Calculated properties

Formula; Space group; System; Functional; Remark; Result
CH₃CH₂CH₃ adsorbate on Al-terminated γ-TiAl (110); -; -; rev-vdW-DF2; this method missed its lab check; "E_ads (negative if bound) -0.26 eV; ΔE_form (ref. CH₄(g) and H₂(g)) 1.07 eV"
otherwise H-covered 4H-SiC(000-1) with bilayer steps; -; "reaction SiH2(g) → SiH2* (addition to dangling bonds; the Si atom bridges the two sites) at an atom of a step's edge and a top atom bonded to it (bare Si and bare C), 2.62 nm² cell"; HSE06-D3(BJ)//r2SCAN+rVV10; "not checked against measurements; a structure isn't fully relaxed"; E(product) − E(separated reactants) -3.59 eV
bare Ru(0001) surface; -; aniline adsorbed, 1.01 nm² cell; optB88-vdW//r2SCAN+rVV10; not checked against measurements; molecular ΔE_ads (negative for binding) -2.75 eV
gas-phase dissociation IrCp(C2H4)(CO)⁺ → Ir(C2H4)(CO) + Cp⁺; -; -; ωB97M-V//ωB97X-D3(BJ); not checked against measurements; ΔE_diss(0 K) 5.24 eV
α-aluminum(III) oxide; R3̄c, #167; (C(Al) + Hᵢ) complex, charge -1, spin 1/2, about C1 symmetry, nucleus: Al with 6 O at 1.77 to 2.04 Å, 2.79 Å from the atom with the most spin; r2SCAN on HSE06 geometries; "this charge is never the stable one; the isotropic part lacks core polarization"; "a_iso(²⁷Al) 28.5 MHz; axial hyperfine coupling constant b of ²⁷Al with A∥ = a + 2b 2.12 MHz"
the gas-phase dissociative ionization e⁻ + WHF3 → WHF2⁺ + F + 2 e⁻; -; -; r2SCAN-D4//ωB97X-D3(BJ); not checked against measurements; thermochemical threshold at 0 K 13.79 eV
Ge (Fd-3m) with Al on 3.12% of the Ge sites (1.4×10²¹ cm⁻³); -; periodic array of neutral dopants, at the undoped r2SCAN lattice, no spin-orbit coupling, conduction band edge taken at L; HSE06 on r2SCAN geometries; "this method missed its lab check; the band edge that is followed isn't the host's outermost in this method"; calculated hole-induced band gap change in the pristine host (jellium model, equal carrier density) -0.017 eV
amorphous In-Ga oxide (In:Ga = 1:2); -; "O atom (bonded to 1 In and 2 Ga; 3.71 Å from the defect) at an O vacancy (charge 0; the missing O was bonded to 1 In and 2 Ga; nearest metals Ga at 1.4 Å, Ga at 2.0 Å, In at 2.1 Å, Ga at 3.4 Å and Ga at 3.4 Å)"; HSE06 on r2SCAN geometries; "such values missed their lab check; a learned potential made the glass"; ¹⁷O quadrupolar coupling constant C_Q -4.79 MHz
encounter complex in the gas-phase protolytic reaction of Al(CH₃)₂Cl with N₂H₄ yielding Al(NH₂NH)(CH₃)Cl and CH₄; -; singlet; PBE0-D3(BJ)//ωB97X-D3(BJ); not checked against measurements; H − H(separated reactants) at 298 K -123.3 kJ mol⁻¹
Ru-on-Al substitutional defect at a CsCl-type RuAl asymmetric grain boundary (Σ27, 35.4°, (1 4̄ 1)/(1̄1 4̄ 5)); -; lowest arrangement found, 1.77 antisite atoms per nm²; r2SCAN; not checked against measurements; mean E_seg per antisite atom (vs. substitutional site in bulk RuAl, negative = bound) -0.54 eV
diamond cubic Si; Fd-3m; O on Si's site, in its lowest form at each charge; HSE06; -; "minimum principal component of the elastic dipole tensor, charge state +1, Fermi level at the valence band maximum (positive for expansion) -11.5 eV; intermediate principal value of the elastic dipole tensor (positive = expansive) for charge state +1, Fermi level at the VBM -0.3 eV; maximum principal elastic dipole, charge +1, E_F − E_VBM = 0 (positive for expansion) 3.5 eV"
(101)-oriented α-cristobalite SiO₂ with a single-silanol surface concentration of 4.9 × 10¹⁴ cm⁻²; -; "surface O atom (bonded to Si, and to Ta of the adsorbate; 0.3 Å below the adsorbate-free surface's top heavy atom) beside the adsorbed product of the step Ta-O-H* + Hf(NMe2)4 → Ta-O-Hf(NMe2)3* + HNMe2 (earlier: TaCl5 binds at O-H and loses Cl as HCl, then H2O replaces the grafted group's Cl with OH, releasing HCl (four times)), coverage 0.61 per nm²"; r2SCAN ΔSCF on r2SCAN+rVV10 geometries; "its lab check passed, but had no case like this; the product may have lower forms"; "O 1s core ionization energy (relative to the vacuum level of the surface with no adsorbate, calibrated using one experimental peak) 536.68 eV; O 1s binding energy shift relative to the substrate peak -1.29 eV; O 1s core-level shift excluding final-state screening, relative to the same line of the substrate -0.58 eV; final-state contribution to the O 1s core-level shift relative to the substrate peak -0.71 eV"
gas-phase reaction Ru(chd)(CO)2 + C6H5OH → RuH(OC6H5)(chd)(CO)2; -; "second reactant: a molecular model of a phenolic hydroxyl; surface modeled: an oxidised carbon mask, or a resist; chd: 1,3-cyclohexadiene"; transition-state theory with Eckart tunneling on ωB97M-V//ωB97X-D3(BJ); not checked against measurements; "log10 of the reaction efficiency k/k_coll at 100 °C in the high-pressure limit -16.4; log10 of the reaction efficiency k/k_coll at 200 °C in the high-pressure limit -14.5; log10 of the reaction efficiency k/k_coll at 300 °C in the high-pressure limit -13.2; log10 of the reaction efficiency k/k_coll at 400 °C in the high-pressure limit -12.3"
an isolated pair of neutral Be and Au atoms; -; lowest electronic state found, classical scattering by the repulsive part of the potential, by centre-of-mass energy; scalar-relativistic PBE0; not checked against measurements; "σ_MT(E = 100 eV) 2.51 Å²; σ_MT(E = 300 eV) 1.42 Å²; σ_MT(E = 1000 eV) 0.658 Å²; σ_MT(E = 3000 eV) 0.290 Å²"
hydroxylated anatase TiO2(001), with 4.7 terminal OH per nm², after replacing 4.7 OH per nm² by Br; -; 1.28 nm² cell; r2SCAN+rVV10; -; "mean net atomic charge (Bader) before modification, surface Ti that gains 1 added Br neighbours 2.31 e; mean Bader charge of surface Ti bonded to 1 added Br, after modification 2.26 e; initial mean bond distance to back-bonded O neighbors, intact bonds, for surface Ti that takes up 1 added Br 1.924 Å; mean d(Ti–O) of intact back bonds, post-modification, surface Ti with 1 added Br 1.925 Å"
aluminium nitride; -; Ba(Al) center, charge -1; PBEsol (partly with r2SCAN force constants) + T-matrix; "not checked against measurements; the defect's scattering is probably a little low; a weak resonance can come from the cell's size; from a small supercell, whose images affect the defect strongly"; phonon-scattering resonance frequency f_res 2.4 THz
pristine monoclinic ZrO₂(1̄11); -; reaction Zr* + HCOOH(g) → Zr(HCOO)* + H* (on O) at a top Zr atom (originally bonded to 6 O), 1.33 nm² cell; HSE06-D3(BJ)//r2SCAN+rVV10; not checked against measurements; ligand-uptake reaction energy -2.69 eV
borosilicate glass (BSG) with 4 B atoms per 15 Si atoms (Si₃₀B₈O₇₂ cell); -; reaction B-O + H2O → B-OH + H-O of one molecule with one B-O bond, at one 1.37 Å bond picked for a low transition state, with the attacked B bonded to 3 O, and the leaving O to 1 B and 1 Si at an angle of 124° to the bond, at the transition state; r2SCAN+rVV10; the glass is a bond-switching model; "Bader atomic charge Q of the attacked boron centre 2.44 e; net atomic charge of the leaving O from Bader analysis -1.52 e; AIM charge on the oxygen atom from the reactant molecule -1.34 e; Bader charge q(H) of the transferred atom 0.65 e"
reaction Mo((CH3)3CN)2(N(CH3)2)2* → Mo((CH3)3CN)2(N(CH3)2)* + N(CH3)2* on Mo(110) precovered with 24.0 B per nm²; -; 1.75 nm² cell; RPBE//rev-vdW-DF2; the search may have missed a lower arrangement of the layer; "intrinsic activation energy of the surface step, from the adsorbed reactant 0.13 eV; E_TS relative to the gas-phase reactant -0.92 eV"
antipolar orthorhombic (Pbca) ZrO2 with Y on 12.5% of the cation sites and compensating vacancies on 3.12% of the O sites, with the dopants filling adjacent cation planes in turn, normal to the polar phase's b axis; -; stress-free, Zr28Y4O62 cell; LDA; -; "shortest pseudocubic lattice parameter 5.044 Å; b_pc (a_pc ≤ b_pc ≤ c_pc) 5.077 Å; maximum pseudocubic lattice parameter 5.198 Å"
gas-phase reaction ReI4 → ReI3 + I; -; -; CCSD(T)//PBE0-D3(BJ); a ground state's spin is unsure; reaction enthalpy for bond cleavage at 298 K 200.8 kJ mol⁻¹
gas-phase reaction Ru(tmm)(CO)2 + Si(NH2)(OSiH3)3 → RuH(NHSi(OSiH3)3)(tmm)(CO)2; -; "second reactant: a molecular model of an amino group on oxide; surface modeled: silicon oxynitride; tmm: trimethylenemethane"; transition-state theory with Eckart tunneling on ωB97M-V//ωB97X-D3(BJ); "not checked against measurements; in ωB97M-V at 300 °C it's limited by the product's own Gibbs energy, so only an upper bound; the pair has a much lower bound form, so the molecule may stay on the site instead; a species has a lower, rearranged form; needs a change of spin, so may be far slower; a species is a high-lying triplet, not what would really form"; "log10 of the high-pressure rate constant k_∞ (cm³ molecule⁻¹ s⁻¹) on the singlet potential energy surface at T = 100 °C -36.3; log10 of the high-pressure rate constant k_∞ (cm³ molecule⁻¹ s⁻¹) on the singlet potential energy surface at T = 200 °C -32.0; log10 of the high-pressure rate constant k_∞ (cm³ molecule⁻¹ s⁻¹) on the singlet potential energy surface at T = 300 °C -29.1; log10 of the high-pressure rate constant k_∞ (cm³ molecule⁻¹ s⁻¹) on the singlet potential energy surface at T = 400 °C -27.0"
gaseous Co(C2H4); -; name: (ethylene)cobalt; ωB97X-D3(BJ); a ground state's spin is unsure; centre-to-ligand Co–C distance 1.967 Å
bare Cu(111); -; "reaction C5H4N* + H2O → pyridine + OH* at a full inhibitor layer of pyridine (bound by pyridine → C5H4N* + ½ H2; 4.7 per nm²), 1.48 nm² cell, gas at 10 Pa"; transition-state theory on r2SCAN+rVV10; "this method missed its lab check on layers' densities and losses; a higher saddle may lie on the way"; "lg(r_net / s⁻¹) per site, competing pathways excluded, T = 150 °C -6.6; lg(r_net / s⁻¹) per site, competing pathways excluded, T = 250 °C -5.2; lg(r_net / s⁻¹) per site, competing pathways excluded, T = 350 °C -4.2; lg(r_net / s⁻¹) per site, competing pathways excluded, T = 450 °C -3.5"